{"formula": "ordered In0.5Ga0.5P0.5As0.5", "sg": "Pm, monoclinic", "xc": "GGA-PBEsol", "shortest distance between two atoms [Å]": 2.354}